At the PBEsol ΔSCF on r2SCAN+rVV10 geometries level, a surface Mo atom (bonded to 10 Mo, and to Si of the adsorbate; 0.1 Å above the adsorbate-free surface's top heavy atom; one of 2 alike) beside reacted SiH2I2 (split into Si (on Mo), 2 × H (on Mo) and 2 × I (on Mo)) on clean (110) surface of molybdenum (coverage 0.89 per nm²) (remark: its lab check passed, but had no case like this; other products may be lower) shows a Mo 3d5/2 binding energy (referenced to the Fermi level, calibrated to one measured line) of 227.80 eV and a Mo 3d5/2 CLS relative to the substrate component of -0.09 eV. At the rev-vdW-DF2 level, the (010) surface of Ni2Si (Pnma) (axes: 5.0 × 3.7 × 7.0 Å) (remark: not checked against measurements) shows a surface energy γ of 2.21 J/m2. According to r²SCAN, the Ce(Al) defect in wurtzite aluminum nitride (No. 186) (charge +1) has a radial distance R of the 3 nearest N atoms from Ce of 2.16 angstrom, a k_stretch(Ce–N) for the 3 nearest N atoms of 10.4 eV/Å², a Ce–N distance (4th nearest N atom) of 2.21 angstrom and a bond-stretching force constant k between Ce and its 4th closest N atom of 8.3 eV/Å². According to rev-vdW-DF2, SiCl adsorbed on Si-terminated CoSi2(111) precovered with 16.1 Si per nm² (1.12 nm² cell) has a minimum Si(ads)-Si(surf) bond distance of 2.46 angstrom and a silicon–chlorine bond length in the adsorbate of 2.08 angstrom. At the r2SCAN+rVV10 level, a gain peak (mostly the antisymmetric C-H stretch of CH3 bonded to C) in the infrared difference spectrum (after less before, reacting groups only, field normal to the surface, 20 cm-1 line width) of the step OH* + EtSH → SEt* + H2O on hydroxylated monoclinic HfO2(-111) with terminal and bridging OH densities of 2.3 and 2.3 nm⁻² respectively (1.3 nm² cell) (remark: not checked against measurements; the product may have lower forms) shows an IR intensity gain per cell, expressed as a single line of equal peak height of 21 km/mol. At the r2SCAN molecular dynamics level, one impact of a neutral 6.8 eV Xe atom on bare Pt(111) slab (incident at 45° from the normal, on a line that passes 1.69 Å from Pt at the top and 0.41 Å from Pt at the top, slab at 0 K, depths below the host's highest atom, negative above it) (remark: one trajectory, not a mean) shows a projectile nearest-neighbour distance after 1.3 fs of 4.46 angstrom, a projectile nearest-neighbour distance after 24 fs of 4.04 angstrom, a projectile nearest-neighbour distance after 44.4 fs of 3.46 angstrom, a projectile nearest-neighbour distance after 64.8 fs of 2.91 angstrom, a projectile nearest-neighbour distance after 85.6 fs of 2.42 angstrom and a projectile nearest-neighbour distance after 104 fs of 2.21 angstrom. At the PBEsol on HSE06 geometries level, the H(i)–H(i) pair in α-aluminum oxide (No. 167) (charge +1, spin 1/2, about C1 symmetry, nucleus: H with 1 H at 1.14 Å, part of the defect and with the most spin) (remark: this charge is never the stable one) shows an isotropic ¹H HFCC a_iso of 1046 MHz, an electron–nuclear dipolar coupling A_dip of ¹H (A∥ = A_iso + 2A_dip) of 9.60 MHz and an integrated spin magnetization in the atom's Voronoi volume of 0.432 electrons. According to LAK on r2SCAN geometries, a Ga atom (neighbours O at 1.83, 1.85 and 1.87 Å; H at 1.63 Å; nearest metal Ga at 3.10 Å; 1.63 Å from the defect) at an O vacancy holding one H (charge +1; as H on metal; the missing O was bonded to 1 Ga and 2 Zn; nearest metals Ga at 1.7 Å, Zn at 1.8 Å, Zn at 2.4 Å, Zn at 3.3 Å and Zn at 3.4 Å) in low-density amorphous InGaZnO4 (5.53 g/cm³) (remark: such values missed their lab check; a learned potential made the glass) has a ⁷¹Ga QCC (C_Q) of -10.4 MHz and a η (EFG) of 0.65.